First-principles data

rhombohedral Mg₃Zn₂Se₅ (R3̄m) / HSE06 / lowest zone-center optical phonon frequency (negative if imaginary) 40.39 cm⁻¹
hexagonal Zr₃IrNi₂Zn₃ (P6̄2m) / r²SCAN / average volume per atom 15.9 Å³/atom